DFT results

With HSE06 on r2SCAN geometries, we obtain for an O atom (bonded to 1 In, 1 Ga and 2 Zn; 2.70 Å from the defect) at interstitial H (charge -1; as a hydroxyl; nearest metals Zn at 2.4 Å, Zn at 2.6 Å, Ga at 2.7 Å, In at 2.7 Å and In at 3.0 Å) in a-InGaZnO (In:Ga:Zn = 3:2:1) (remark: such values missed their lab check; a learned potential made the glass; metals trap two of the electrons, and in HSE06 such forms are almost never as stable as charge +1; includes a lasting rearrangement of the glass) a ¹⁷O NMR quadrupolar coupling parameter C_Q of 2.25 MHz.
Calculations on an In atom (bonded to 6 O at 2.11 to 2.46 Å) in indium gallium oxide (amorphous, 1 In per 5 Ga) (defect-free quenched configuration #6) with HSE06 on r2SCAN geometries (remark: such values missed their lab check, which had only other elements; a learned potential made the glass) yield a ¹¹⁵In NMR quadrupolar coupling parameter C_Q of 190 MHz.
Calculations on the reaction SiH3Cl* → SiH2Cl* + H* on Si-terminated NbSi2(10-12) precovered with 7.8 CH3O per nm² (1.53 nm² cell) with r2SCAN+rVV10//rev-vdW-DF2 (remark: the same calculation in rev-vdW-DF2 missed its lab check on clean surfaces' barriers; the surface itself rearranges; the layer rearranges into a higher form than its reference, and a lower one may exist; the barrier may be far too high, as the top wasn't joined to the reactant; no saddle, as the path falls straight to the products) yield a maximum energy along the proposed path relative to the separately adsorbed products of 0.96 eV and a top of the proposed energy profile, with the gas-phase reactant as the zero of energy of 0.64 eV.
Calculations on Cu_Hf in HfSiO₄ (I4₁/amd) (charge 0, spin 3/2, about Cs symmetry, nucleus: Hf with 8 O at 2.08 to 2.27 Å, 3.85 Å from the atom with the most spin) with PBEsol on HSE06 geometries (remark: hardly checked against measurements for such a metal; a lower, rearranged state exists; the ground state is unsure; the isotropic part lacks core polarization) yield a Hf-177 isotropic HFCC of -4.39 MHz and a ¹⁷⁷Hf dipolar HFC A_dip (A∥ = A_iso + 2A_dip) of -0.22 MHz.
With r²SCAN, we obtain for a vanadium substitutional on Zr in monoclinic ZrO₂ (overall spin moment 1 μB when the defect charge is 0, 2 μB when it is -1) (remark: such energies were too low in their lab check) an E_em for electron capture at q = 0 (vertical, if radiative) of 0.99 eV and an E_opt (vertical), electron photoionization to the conduction band from charge -1 of 2.98 eV.
With ωB97X-D3(BJ), we obtain for the ligand redistribution Co(CH₂CHCH₂)(CO)₃(g) + Al(C₂H₅)₃(g) → Co(C₂H₅)(CO)₃(g) + Al(CH₂CHCH₂)(C₂H₅)₂(g) a new Co–C bond length in the first product of 1.95 Å, a Mayer bond index for the Co-C bond formed in the first product of 0.90, a first product's Hirshfeld charge on cobalt of -0.03 e, a newly formed Al–C bond distance in product 2 of 2.00 Å, a Mayer bond order of the new Al-C bond in the second product of 1.52 and a Hirshfeld partial charge q(Al) in the second product of 0.48 e.
With r2SCAN+rVV10, we obtain for an isolated slab with 8 metal-atom layers built from bulk non-polar Pbcn Hf₀.₅Zr₀.₅O₂ in the (011) orientation (Miller indices referred to a 4.9 × 5.7 × 5.2 Å cell, alternating Hf and Zr planes, 3 H₂O adsorbed per 38 Å² cell on each surface) (remark: not checked against measurements; sensitive to the arrangement of H) an average bond length of OH bonded to 2 cations on the surface with the lower vacuum level of 2.16 Å, a mean net charge per OH from Bader analysis (bound to 2 cations, lower-vacuum-level face) of -0.70 e, an average bond length of H₂O bonded to 1 cation on the surface with the lower vacuum level of 2.28 Å and an average net Bader charge of H₂O with 1 cation neighbor at the lower-vacuum-level surface of 0.00 e.
Calculations on the reaction CoCp2* → Co(cyclo[CCHCHCHCH])(Cp)* + H* on Co/Si-terminated CoSi(100) with harmonic transition-state theory on RPBE//rev-vdW-DF2 (remark: an adsorbate's ring lies on the surface, and has nearly left its metal) yield a log10 k_b (s⁻¹ per site, unit coverages) at 300 °C of 10.2.
Calculations on Fe on Si's site in zinc-blende SiGe (F-43m) (an ordered alloy, charge 0, spin 2, about C3v symmetry, nucleus: Ge with 3 Si at 2.38 to 2.41 Å and 1 Fe at 2.43 Å, 2.43 Å from the atom with the most spin, mean of 3 alike) with HSE06 (remark: the isotropic part lacks core polarization) yield an a_iso(⁷³Ge) of -6.44 MHz and a ⁷³Ge anisotropic hf coupling A_aniso (A∥ = A_iso + 2A_aniso) of -0.95 MHz.
With ωB97M-V/SMD//B3LYP-D4, we obtain for the second intermediate in the aqueous cleavage of the Si-Si bond of Si(OH)3-SiF3 (a cluster model of silicon) by F⁻ (3 further explicit waters, etchant at 1 mol/L, associative path; at this point: with the bond broken and a new group on the center) an intrinsic atomic orbital partial charge on the central silicon atom of 2.00 e, a leaving-silicon IAO charge of 0.97 e and a WBI(Si–F, new bond) of 0.61.
With RPBE//rev-vdW-DF2, we obtain for Al(N(CH3)2)2(dmap) adsorbed on Al-terminated NiAl(100) (dmap: 1-dimethylamino-2-propoxide) (remark: the same calculation in rev-vdW-DF2 missed its lab check on binding energies) an adsorption Gibbs free energy ΔG_ads(T, p) at T = 200 °C and p = 10 Pa, harmonic approximation of 0.46 eV, an adsorption Gibbs free energy ΔG_ads(T, p) at T = 300 °C and p = 10 Pa, harmonic approximation of 0.79 eV and an adsorption Gibbs free energy ΔG_ads(T, p) at T = 400 °C and p = 10 Pa, harmonic approximation of 1.13 eV.
With r²SCAN, we obtain for defect complex of C_O and H near the interface of amorphous HfO₂ on amorphous InGaZn₄O₇ (depth in a-InGaZn₄O₇ = 3.7 Å, relative to interface 1) (remark: one site in one model; includes a wider rearrangement of the stack; an unsure charge correction; the passivant doesn't stay bonded at the defect; binding against interstitial H probably comes from the glass's unlike sites, not an attraction; not checked against measurements) a binding energy of H relative to interstitial H at 5.8 Å into the amorphous InGaZn₄O₇, positive for bound, E_F at the a-InGaZn₄O₇ midgap of 0.24 eV.
With LAK on r2SCAN geometries, we obtain for an O atom (bonded to 3 In and 1 Ga; 2.56 Å from the defect) at an O vacancy (charge 0; the missing O was bonded to 4 In; nearest metals In at 1.8 Å, In at 1.9 Å, In at 2.4 Å, In at 2.5 Å and Ga at 3.5 Å) in indium gallium oxide (amorphous, 2 In per 1 Ga) (remark: such values missed their lab check; a learned potential made the glass) a ¹⁷O NMR quadrupolar coupling parameter C_Q of 2.37 MHz.
Calculations on Pt_Si in 3C-SiC (3C, q = 0, S = 1, approx. Cs point group) with PBEsol on HSE06 geometries (remark: the ground state is unsure) yield a total carbon spin population of 1.05 electrons, a total platinum spin population of 0.42 electrons and a total silicon spin population of 0.53 electrons.
Calculations on a surface Ga atom (bonded to 4 O, and to F of the adsorbate; 1.9 Å below the adsorbate-free surface's top heavy atom) beside reacted HF (split into F (on Ga) and H2O (with OH from the slab, with no bond to the surface)) on hydroxylated β-Ga2O3(010), with 5.8 terminal OH and 5.8 bridging OH per nm² (coverage 0.73 per nm²) with PBEsol ΔSCF on r2SCAN+rVV10 geometries (remark: its lab check passed, but had no case like this; other products may be lower) yield a gallium 2p3/2 core-electron binding energy shift (ΔCEBE) from the same level in the substrate of 0.35 eV.
Calculations on polar orthorhombic (Pca21) HfO₂ with La on 12.5% of the cation sites and F on 6.25% of the anion sites (stress-free, one Hf₂₈La₄O₆₀F₄ SQS, monodomain, 1 = long axis, 3 = polarization direction with fluorite as the nonpolar reference) with r2SCAN+rVV10 (remark: not checked against measurements) yield a C11 of 344 GPa, a C22 of 356 GPa, a C33 of 367 GPa, a C23 of 138 GPa, a C13 of 120 GPa and a C12 of 139 GPa.
Calculations on Cu_Al in InAlP₂ (P4̄m2) with r²SCAN (remark: the spin is unsure) yield a Cu local moment for q = -1 (PAW sphere) of 0.28 Bohr magnetons.
Calculations on a shorted FeCAP made of (001)-oriented Pca21 Hf₀.₅Zr₀.₅O₂ and (111)-oriented, nitrogen-terminated ZrN electrodes (8-cation-layer ordered-alloy film, NaCl-type ZrN coherently strained to it, single domain, atomically abrupt interfaces, cubic fluorite as the polarization reference) with r2SCAN+rVV10 (remark: this method missed its lab check; the electrode is strained by up to 6.7%; an electrode reconstructed; includes any change in the interface's bonding) yield a switching-induced shift of the electron injection barrier (P away from minus toward the electrode) of -0.49 eV and an effective screening length λ_eff of -0.036 Å.
Calculations on splitting of Ni(CO)₃* into co-products Ni(CO)₂* and CO* on the (111) face of nickel with optB88-vdW//rev-vdW-DF2 (remark: this method puts whole depositions too far uphill) yield a reaction energy for separately adsorbed reactants and products of -0.14 eV.
Calculations on the aqueous cleavage of the Si-Ge bond of Si(OH)-Ge at a corner of a ten-atom cage cut from silicon and capped with H, as on a (111) face, with Si elsewhere (a cluster model of SiGe) by HF (plus 3 explicit H2O, etchant conc. 1 M, proceeding associatively) with r2SCAN-D4/SMD//B3LYP-D4 (remark: this method missed its lab check) yield a Gibbs free energy of association of the separated reactants into the reactant complex at 25 °C of 14.8 kJ mol⁻¹, a G(TS1) − ΣG(isolated reactants) at 25 °C (Si–F bond formation and 2 H transfers) of 52.1 kJ mol⁻¹, a Gibbs energy change from the separated reactants to the first intermediate (adduct) at 25 °C of 46.5 kJ mol⁻¹, a relative free energy of the bond-cleaved second intermediate bearing a new group on its center (25 °C, sum of isolated reactants set to zero) of 55.0 kJ mol⁻¹ and a product-complex free energy at 25 °C, referenced to the free reactants of -45.2 kJ mol⁻¹.
Calculations on the reaction N-H* + N-AlMe(OiPr)* → (N)2Al(OiPr)* + CH4 (later ligand exchange; following N-H* + AlMe2(OiPr) → N-AlMe(OiPr)* + CH4; the grafted Al is bonded to one N and two NH2 of the surface) on β-Si₃N₄(0001) terminated with 6.0 NH₂ and 6.0 NH groups per nm² (A_cell = 1.50 nm²) with rev-vdW-DF2//r2SCAN+rVV10 (remark: not checked against measurements; other bonds change too) yield an energy of the separated products relative to the initial state of -0.12 eV, a reaction energy to the adsorbed products, before desorption of -0.26 eV and a desorption energy of the gaseous byproduct of 0.14 eV.
With RPBE//r2SCAN+rVV10, we obtain for the hydroxylated (0001) face of hexagonal-phase La₂O₃ in a rearranged configuration with OH, after exchanging 2.5 OH per square nanometer for chlorine (1.20 nm² slab cell) (remark: a rebuilt layer, which a real surface needn't reach) a vacuum-level shift ΔE_vac from the unmodified surface, with the slab-interior potential as reference of 0.99 eV.
Calculations on the reaction Ru(CH3)Cp(CO)2* → RuCp(CO)2* + CH3* on Ru(0001) precovered with 7.5 CO per nm² (1.59 nm² cell) with rev-vdW-DF2 yield a length of the breaking Ru-C bond in the transition state of 2.47 Å, a ν_imag of the transition state (magnitude, slab frozen) of 321 cm^-1, a net QTAIM charge on the adsorbate in the transition state of -0.55 e and a ΔE_ZPE‡ for the forward reaction of -0.10 eV.
With rev-vdW-DF2, we obtain for the bond scission of adsorbed CHOH that gives COH* and H* on rhodium (100) (remark: not checked against measurements) a reaction energy for separately adsorbed reactants and products of -0.70 eV.